First-principles data

the reaction Al(CH3CH(CH3)O)(N(CH3)2)2* → Al(CH3CH(CH3)O)(N(CH3)2)* + N(CH3)2* on Al-terminated Al3Ti(110) by optB88-vdW//rev-vdW-DF2 (remark: this method puts whole depositions too far uphill) → reaction energy (each species adsorbed separately) 0.00 eV
decomposition of surface-bound CH2CHCC to surface-bound CHCHCC and hydrogen adatom on Ru(10-15) by r²SCAN+rVV10//rev-vdW-DF2 (remark: not checked against measurements) → reaction energy (each species adsorbed separately) -0.05 eV